Compound  Case  Method  Remark  Result
one HCl molecule on suspended graphene containing a single-ring six-atom hole  in the van der Waals well  rev-vdW-DF2 on r2SCAN+rVV10 geometries  the molecule can also react with the sheet  largest counter-aligned local moment, magnitude within its PAW sphere 0.51 μB; largest site-projected magnetic moment, absolute value within its PAW sphere 0.52 μB
isolated NH$_3$ molecule on an unsupported 1H-MoS$_2$ monolayer containing a vacancy of one Mo together with all six of its S neighbours  at the top of the permeation barrier  HSE06-D3(BJ) on r2SCAN+rVV10 geometries  the gas bonds to the opening on its way, and may stay there; the molecule can also react with the sheet  largest counter-aligned local moment, magnitude within its PAW sphere 1.15 μB; largest site-projected magnetic moment, absolute value within its PAW sphere 1.23 μB; calculated zone-center energy gap in a periodic sheet of 74 atoms 0.83 eV